r2SCAN+rVV10 with HSE06 band edges run on P4mm BaTiO3(100) on Cmcm Sr3Sn2O7(100) finished: valence offset (film less substrate) = 0.480 eV, conduction offset (film less substrate) = -0.366 eV
r2SCAN+rVV10 with HSE06 band edges run on cubic sodium fluoride (100) grown on cubic ruthenium monosilicide (100) finished: valence offset (film less substrate) = -5.00 eV, conduction offset (film less substrate) = 3.14 eV